DFT results

The reaction GaCl3(g) → GaCl2* + Cl* (dissociative adsorption; GaCl2 goes to the In adatom and Cl to the N rest atom) at an adatom and the nearest rest atom (bare In and bare N) on clean InN(000-1)-2×2 with In adatoms (1.30 nm² cell) was studied in RPBE//r²SCAN+rVV10 (remark: r2SCAN+rVV10 missed its lab check on barriers; a higher saddle may lie on the way; a spin crossing wasn't calculated), where its transition-state energy relative to the adsorbed state equals 3.24 eV, its transition-state energy relative to the separated reactants equals 0.53 eV and its activation energy for the back reaction equals 0.64 eV. The reaction Sn-O + NH3 → Sn-NH2 + H-O of one molecule with one Sn-O bond in a-ZnSnO3 (at one 2.06 Å bond picked as typical, with the attacked Sn bonded to 6 O, and the leaving O to 2 Zn and 2 Sn at angles of 91°, 98° and 104° to the bond) was studied in transition-state theory on r²SCAN+rVV10 (remark: not checked against measurements; a learned potential made the glass; other bonds change too; may be several orders of magnitude too high; the search is unsure in glasses with a metal; includes the molecule's move from another atom, where it may react more easily; rough, as the saddle's unstable mode wasn't resolved; the attacked bond doesn't fully break; no tunnelling or back reaction), where its common logarithm of the rate constant in s⁻¹ at T = 25 °C, given a molecule neighboring the bond equals 2.4. Within GGA-PBEsol, yttrium-doped bulk AlN in the graphite-like hexagonal phase (sheets held planar, 8.33% doping on a cation basis, dopants filling neighboring sheets one by one) (stress-free, Al44Y4N48 cell) (remark: the same calculation in HSE06 missed its lab check) is found to have a calculated bandgap (counting any defect levels) of 2.63 eV. Within HSE06, an O vacancy near the interface of orthorhombic Hf0.5Zr0.5O2(100) on amorphous Al2O3 (4.6 Å into the orthorhombic Hf0.5Zr0.5O2 from interface 2, at a site bonded to 1 Hf + 2 Zr) (remark: one site in one model; this method missed its lab check) is found to have a disproportionation energy U_eff for 2 D^q → D^(q+1) + D^(q−1), q = +1 of 0.50 eV, a disproportionation energy U_eff for 2 D^q → D^(q+1) + D^(q−1), q = 0 of 1.12 eV and a disproportionation energy U_eff for 2 D^q → D^(q+1) + D^(q−1), q = -1 of -0.15 eV. the cleavage of the Si–H bond in Si(SiH3)3-H (Si cluster model) by aqueous OH⁻ (no further explicit waters, etchant at 1 mol/L, associative path) was studied in LC-ωPBE-D3(BJ)/SMD//B3LYP-D4 (remark: this method missed its lab check; with so few waters the barrier may be far off), where its free energy of activation ΔG_act (25 °C, max. rise from reactants or any prior minimum) equals 38.4 kJ mol⁻¹ and its lg(k/s⁻¹) per bond from Eyring theory at 25 °C and c(etchant) = 1 mol/L equals 6.1. Within RPBE//rev-vdW-DF2, SiH3CH3* → CH3* + SiH3* over NiSi(111) terminated by Ni and Si, CH2CHCH2 precoverage 1.7 nm⁻² (1.16 nm² cell) (remark: the reactant is unbound in this method, so this means little) is found to have an activation energy from the adsorbed reactant of 1.30 eV. Within ωB97M-V/SMD//B3LYP-D4, the aqueous reaction Ti(OH)3-NHTi(OH)3 + F⁻ (Ti–N cleavage, cluster model of an oxidized Ti nitride surface) (3 further explicit waters, etchant at 1 mol/L, a path on which the metal first binds the new group) (remark: this method missed its lab check; includes the metal's uptake of water; the metal may hold too few waters; forms with a further bridge, which can be much lower, were left out) is found to have a G(reactant complex) − G(separated reactants) at 25 °C of -21.5 kJ mol⁻¹, a G(intermediate) − G(separated reactants) at 25 °C (bond intact, new non-aqua ligand on the metal) of -46.9 kJ mol⁻¹ and a G(product complex) − G(separated reactants) at 25 °C of -98.0 kJ mol⁻¹. Within RPBE//r²SCAN+rVV10, the reaction H2O(g) → OH* + H* (dissociative adsorption) at two atoms of one trimer (bare As and bare As) on (2×2) reconstruction of clean GaAs(111)B (1.66 nm² cell) (remark: not checked against measurements; other bonds change too) is found to have an overall reaction energy, from the separated reactants to the product of 1.98 eV.